[r2SCAN meta-GGA] Ni9Rh2O13 (C2/m): density = 6.62 g/cm³, energy above competing phases = 110 meV/atom, cohesive energy = 4.74 eV/atom, states at Fermi level = 0.25 per eV per atom